Simulation summary

compound & space group & case & method & remark & result \\
\hline
alpha-Al2O3 & R-3c & N on O's site next to interstitial Cu, charge -1, spin 1/2, about C1 symmetry, nucleus: O with 4 Al at 1.87 to 1.99 Å, 1.91 Å from the atom with the most spin & hybrid DFT (HSE06) & this charge is never the stable one & isotropic hyperfine parameter a for ¹⁷O -26.4 MHz; ¹⁷O dipolar hyperfine coupling T (A∥ = a$_{iso}$ + 2T) -2.13 MHz; ¹⁷O quadrupole coupling constant 2.87 MHz; electric field gradient asymmetry parameter 0.20; Voronoi spin population of the atom 0.015 electrons; spin-up minus spin-down s occupation in the atom's PAW sphere 0.003 electrons \\
C & Fd-3m & Fe on C's site, charge +1, 1 unpaired electron, no free-carrier scattering, 1e20 defects/cm³ & r2SCAN + T-matrix and Boltzmann transport & this method missed its lab check on dopants that give free carriers; leaves out scattering by the defect's spin or reorientation & phonon thermal conductivity degradation (T = 300 K) 74 %; defect contribution to the thermal resistivity at 300 K 1.2 m K/kW \\
otherwise hydrogen-terminated Ge(001) 2x1 surface & - & reaction SiH3CH3(g) → SiH3* + CH3* (dissociative adsorption; SiH3 goes to the Sn atom and CH3 to the Ge atom) at neighbouring atoms of two dimers in one row (bare Ge and bare Sn), A = 2.56 nm² per surface cell & transition-state theory on r2SCAN+rVV10 & this method missed its lab check on barriers & log10(rate/s⁻¹) per free site from the gas at 1 Torr, 300 °C -6.5; log10(rate/s⁻¹) per free site from the gas at 1 Torr, 400 °C -5.4; log10(rate/s⁻¹) per free site from the gas at 1 Torr, 500 °C -4.5; log₁₀ of the first-order rate constant for reaction from the adsorbed state, in s⁻¹, at 300 °C 0.0; log₁₀ of the first-order rate constant for reaction from the adsorbed state, in s⁻¹, at 400 °C 1.8; log₁₀ of the first-order rate constant for reaction from the adsorbed state, in s⁻¹, at 500 °C 3.0 \\
H-containing amorphous SiOCN (11 at.% H, simulated as Si$_{40}$O$_{40}$N$_{18}$C$_{10}$H$_{14}$) & - & reaction Si-C + HCl → Si-Cl + H-C of one molecule with one Si-C bond, at one 1.98 Å bond picked for a low product, with the attacked Si bonded to 2 O, 1 N and 1 C, and the leaving C to 2 H and 2 Si at angles of 97°, 109° and 140° to the bond, in the product & r2SCAN+rVV10 & the glass is a bond-switching model & Bader charge on Si at the site of attack 3.16 e; partial charge (Bader) on the leaving C -0.81 e; Bader charge of the chlorine from the molecule -0.76 e; Bader charge of the transferred hydrogen 0.02 e \\
zinc-blende indium phosphide & F$\bar{4}$3m, cubic & point defect Ni$_{In}$, global-minimum configuration found for each charge state & DD-r2SCAN & - & Ω$_{rel}$ at q = 0 -19.1 Å³; biaxial strain coefficient of the formation energy, (001) plane, tensile strain positive, charge state q = 0 77 meV/%; formation energy change per unit tensile strain under [110] uniaxial stress, defect charge 0 38 meV/% \\
amorphous Ru$_{46}$W$_{28}$N$_{26}$ with one W atom replaced by Ti & - & site-averaged & RPBE on r2SCAN geometries & not checked against measurements; a learned potential made the glass; only 2 sites gave a value; sites were chosen for an easy hop of the host's atom & E$_b$(solute–V_W), neighbouring pair, positive for attraction -0.17 eV; activation barrier for a jump into an adjacent vacant W site 0.69 eV; ΔQ relative to W self-diffusion (ΔE$_m$ − E$_b$, vacancy mechanism, E$_b$ > 0 for attraction) -0.45 eV \\
hafnon (hafnium silicate) & - & point defect Ni$_{Hf}$, under the most favourable growth conditions for the dopant, Δμ_Ni = -1.31 eV and Δμ_Hf = -9.45 eV relative to the elemental phases & r2SCAN with HSE06 band edges & not checked against measurements & formation energy at the VBM for charge state +2 3.52 eV; formation energy at the VBM for charge state +1 4.25 eV; formation energy at the VBM for charge state -1 5.90 eV; formation energy at the VBM for charge state -2 7.90 eV; defect formation energy at mid-gap 0.65 eV \\
amorphous Al2O3 on amorphous In3GaZn2O8 & - & O atom (bonded to 1 H at 1.00 Å and 3 In at 2.23 to 2.33 Å; bonded to the added H; 5.8 Å into the amorphous In3GaZn2O8 from the interface) at an O vacancy with added 2 H (charge +4; 6.8 Å into the amorphous In3GaZn2O8 from the interface) in a stack & PBEsol ΔSCF on HSE06 geometries & atoms' shifts narrowly missed their lab check; one small model of the interface; includes a wider rearrangement of the stack; an unsure alignment; the passivant doesn't stay bonded at the defect; the defect has rebonded away from its first site & ΔE$_B$(O 1s) referenced to the average line position inside the a-In$_3$GaZn$_2$O$_8$ layer without the defect 1.46 eV; initial-state component of the O 1s binding-energy shift, referenced to the average peak position inside the pristine a-In$_3$GaZn$_2$O$_8$ 1.02 eV; final-state relaxation component of the oxygen 1s photoemission shift from the average line inside the amorphous In$_3$GaZn$_2$O$_8$ before the defect is introduced 0.44 eV \\
the reaction CH3OH* → CH3* + OH* on Ru(0001) precovered with 1.3 PhEt per nm² & - & 1.59 nm² cell, PhEt: ethylbenzene & optB88-vdW//rev-vdW-DF2 & the same calculation in rev-vdW-DF2 missed its lab check on clean surfaces' barriers; only an estimate, as no saddle converged; the clean surface's cell may differ in width & transition-state energy relative to that on the clean surface, both referenced to the gas phase -0.47 eV \\
wurtzite aluminum nitride & - & Sc$_{Al}$–V$_{N}$, charge +2, spin 1/2, about Cs symmetry, nucleus: Sc with 3 N at 2.01 to 2.06 Å, part of the defect and with the most spin & PBEsol on HSE06 geometries & not checked against measurements & scandium-45 quadrupole coupling constant (QCC) -29.1 MHz \\
the reaction Mo(PF3)6* → Mo(PF3)5* + PF3* on Mo(110) precovered with 3.4 I per nm² & - & 1.75 nm² cell & optB88-vdW//rev-vdW-DF2 & the same calculation in rev-vdW-DF2 missed its lab check on clean surfaces' barriers; an adsorbed state may be short-lived; the barrier may be too high, as the path starts above the reactants' lowest state; only an estimate, as no saddle converged & activation barrier for the back reaction starting from separately adsorbed products 3.50 eV \\
amorphous In-Ga-Zn-O (In:Ga:Zn = 1:2:1) & - & O atom (bonded to 1 In, 2 Ga and 1 Zn; 3.74 Å from the defect) at an O vacancy holding one H (charge +1; as H on metal; the missing O was bonded to 1 In and 2 Zn; nearest metals Zn at 1.9 Å, In at 1.9 Å, Zn at 1.9 Å, Ga at 3.5 Å and Ga at 3.7 Å) & HSE06 on r2SCAN geometries & such values missed their lab check; a learned potential made the glass; includes a lasting rearrangement of the glass & C_Q(¹⁷O) 0.79 MHz \\
thermal ALD of Rh on Rh(211) from Rh(acac)(cod), then H2 & - & doses: 10 Pa for 2 s then 100 Pa for 10 s, with 5 s purges, acac: acetylacetonate, cod: 1,5-cyclooctadiene & a mean-field microkinetic model on optB88-vdW//rev-vdW-DF2 (worse than guessing on published processes) & this model missed its lab check; every site acts as a step edge in the model; the precursor already loosens a ligand as it lands; the model has no sink for the precursor's carbon, so any that stays limits growth; no sign that the precursor is stable & high-temperature end of the ALD window for a scan from 50 to 400 °C 400 °C \\
Hf$_{0.5}$Zr$_{0.5}$O$_2$, polar orthorhombic phase (Pca21) & - & (101)-oriented film at +1% epitaxial strain, biaxial, one Hf$_{16}$Zr$_{16}$O$_{64}$ special quasirandom structure, uniform switching through the Pbcm phase, oxygen ions passing through the cation planes & r2SCAN+rVV10 & this method missed its lab check; real films switch at far lower fields & intrinsic E$_c$ from the steepest slope of the path (forward) 16.8 MV/cm; intrinsic coercive field for backward switching, from the steepest slope of the energy path 16.8 MV/cm \\
wurtzite GaN & P63mc & Mn on Ga's site next to P on N's site, charge +1, spin 3/2, about Cs symmetry, nucleus: N with 1 Mn at 1.89 Å and 3 Ga at 1.98 to 1.99 Å, 1.89 Å from the atom with the most spin & r2SCAN on HSE06 geometries & - & ¹⁴N NQCC 0.91 MHz; Voronoi spin population of the atom -0.028 electrons \\
clean Ir(111) & - & C atom (in C5H5; bonded to H and 2 C, and to Ir of the surface; one of 5 alike) of reacted MgCp2 (split into C5H5Mg (on Ir) and C5H5 (on Ir)), areal coverage of 0.98 per square nanometer & r2SCAN ΔSCF on r2SCAN+rVV10 geometries & its lab check passed, but had no case like this; other products may be lower & BE(C 1s) relative to the Fermi edge with single-line experimental calibration 284.18 eV \\
Si$_{0.5}$Ge$_{0.5}$(100), with OH on each dimer's Si and H on its Ge, on alternate sides of the row & - & band of the O-H stretch of OH bonded to Si (3 modes per cell) at the reacting site before the step O-H* + MoO2Cl2 → O-MoO2Cl* + HCl, in-plane cell area of 1.2 nm² & rev-vdW-DF2 & one random arrangement of the alloy & intensity-weighted band center in the harmonic approximation 3664 1/cm \\
amorphous In-Ga-Zn-O (In:Ga:Zn = 1:3:6) & - & O atom (bonded to 1 In and 3 Zn; 2.79 Å from the defect) at an O vacancy with one H 4.0 Å away (charge -1; as H on metal; the missing O was bonded to 2 Ga and 2 Zn; the metals nearest to the vacant site are Ga at 1.3 Å, Zn at 1.8 Å, Zn at 2.0 Å, Zn at 3.1 Å and Ga at 3.6 Å) & DFT (r2SCAN) & not checked against measurements; a learned potential made the glass; metals trap two of the electrons, and in HSE06 such forms are almost never as stable as charge +1; includes a lasting rearrangement of the glass; without the cell's charged background, about 0.2 eV higher per unit of positive charge; with the core hole its sign may differ & initial-state contribution to the O 1s binding energy shift from the average over O atoms in the defect-free film -0.42 eV; O 1s binding energy shift in the initial-state approximation, relative to the same atom without the defect -0.20 eV \\
the gas-phase ligand exchange ScBr3 + SiH2I2 → ScBr2I + SiH2BrI & - & - & transition-state theory with Eckart tunneling on r2SCAN-D4//ωB97X-D3(BJ) & not checked against measurements & common logarithm of the high-pressure limiting rate coefficient in cm³ molecule⁻¹ s⁻¹ at 100 °C -17.2; common logarithm of the high-pressure limiting rate coefficient in cm³ molecule⁻¹ s⁻¹ at 200 °C -16.8; common logarithm of the high-pressure limiting rate coefficient in cm³ molecule⁻¹ s⁻¹ at 300 °C -16.5; common logarithm of the high-pressure limiting rate coefficient in cm³ molecule⁻¹ s⁻¹ at 400 °C -16.3 \\
InAlP$_2$ & P$\bar{4}$m2, tetragonal & point defect Ce$_{Al}$, under the most favourable growth conditions for the dopant, Δμ_Ce = -3.47 eV and Δμ_Al = -1.4 eV relative to the elemental phases & r2SCAN with HSE06 band edges & not checked against measurements & formation energy at the VBM for charge state +1 1.79 eV; formation energy at the VBM for charge state 0 2.15 eV; formation energy at the VBM for charge state -1 4.54 eV; defect formation energy at mid-gap 2.15 eV \\
monoclinic zirconium dioxide & - & Ta$_{Zr}$–H$_{i}$, charge -1, spin 1/2, about C1 symmetry, nucleus: Zr with 7 O at 2.07 to 2.26 Å, 3.53 Å from the atom with the most spin & r2SCAN on HSE06 geometries & not checked against measurements & quadrupole interaction constant eQV_zz/h for zirconium-91 -19.1 MHz \\
monoclinic (P21/c) ZrO2 with Er on 6.25% of the cation sites and compensating vacancies on 1.56% of the O sites & - & clamped to the polar phase's (111) plane at +2% biaxial strain, in its own lowest orientation, one quasi-random Zr30Er2O63 cell & HSE06 on r2SCAN+rVV10 geometries & not checked against measurements; 4f levels left out & E$_{HOMO}$ − E$_{HOMO}$(polar Pca2_1 film), anion-aligned -0.20 eV; conduction band minimum relative to that of the polar Pca21 film (aligned at the anions) 0.01 eV \\
beta-Ga2O3 & C2/m & Al on Ga's site next to Mg on Ga's site, charge +1, spin 1, on the Ga site with 6 O at a mean 2.00 Å and the Ga site with 6 O at a mean 2.00 Å, about C1 symmetry, nucleus: Al with 6 O at 1.88 to 2.00 Å, part of the defect, 4.9 Å from the atom with the most spin & r2SCAN on HSE06 geometries & - & e²qQ/h of ²⁷Al 3.83 MHz; Voronoi spin population of the atom -0.007 electrons \\
F-exchanged β-Si$_3$N$_4$(10$\bar{1}$0) (initially 4.5 NH$_2$ and 4.5 NH per nm², 1.5 NH$_2$ per nm² replaced by F) & - & reaction NH2(surface) + HF(g) → F(surface) + NH3(g), surface area of 1.32 nm² per cell & r2SCAN+rVV10 & not checked against measurements & mean differential reaction energy over the range from zero to this coverage -1.15 eV; mean reaction energy between 0.8 nm⁻² and this coverage -1.14 eV \\